Simulation summary

hexagonal PdSe (No. 194) was studied in MACE-MPA-0 (machine-learned potential), where its VRH shear modulus G equals 7.38 GPa, its Young's modulus (Voigt–Reuss–Hill average) equals 21.67 GPa and its ΔE (vs. P42/m phase) equals 71.73 meV per atom.
trigonal Sn2GeTe3 (No. 164) was studied in HSE06@PBE, where its computed energy band gap equals 0.37 eV.
Within GGA-PBEsol, GeSi5N8 (R-3m) (-0.75% biaxial strain in the (0001) plane) is found to have a strain component in the direction normal to (0001) of 0.197 %.
ZrSiO4 (R-3m) (at 4 GPa) was studied in HSE06@PBE, where its computed energy band gap equals 5.32 eV. When ZrSiO4 (body-centred tetragonal, I41/amd) at ambient pressure is measured, the band gap is 6.5 eV (approximate).
cubic VCoSi (No. 216) (+3% uniaxial strain along [001], other dimensions held) was studied in AM05, where its energy difference ΔE with respect to the unstrained lattice equals 11.93 meV per atom and its uniaxial stress (+ tensile, − compressive) equals 9.679 GPa.
trigonal As2AlB3N6 (No. 156) (at 4 GPa) was studied in PBE+D3(BJ), where its density of electronic states g(E) within roughly 0.4 eV on either side of the Fermi level equals 0.176 states/eV per atom.
Within GGA-PBEsol, trigonal Cr3NiSb4 (No. 164) is found to have a heat of formation of 0.05 eV atom⁻¹.
trigonal SnSi5 (No. 156) was studied in SevenNet-l3i5 (machine-learned potential), where its bulk elastic modulus equals 69 GPa.
tetragonal HfZr2TiO8 (No. 82) was studied in GGA-PBEsol, where its a-axis length equals 5.014 Å, its c lattice constant equals 10.36 Å, its D_calc equals 6.842 g/cm³, its avg. NN distance rNN equals 1.977 Å, its shortest Hf–neighbor distance in the first coordination shell equals 2.044 Å and its d_max from Hf to its first coordination shell equals 2.044 Å.
Within SevenNet-l3i5+D3(BJ) (machine-learned potential), CdHgZn2S4 (P3m1) (+1% biaxial strain in the (10-10) plane) is found to have an energy difference ΔE with respect to the unstrained lattice of 1.304 meV per atom and a ⟨σ∥⟩ (tension positive) of 0.921 GPa.
Within PET-OMat-S (machine-learned potential), hexagonal CaPbH4 (No. 187) is found to have a heat of formation of -0.01 eV atom⁻¹.
Within PET-OMat-S (machine-learned potential), cubic Ir3Pd (No. 221) is found to have a volume of 14.7 A^3/atom.